DFT results

compound; symmetry; theory; calculated energy gap including spin-orbit interaction [eV]
FeTa2S6; C2/m, no. 12; r²SCAN+rVV10; 0.00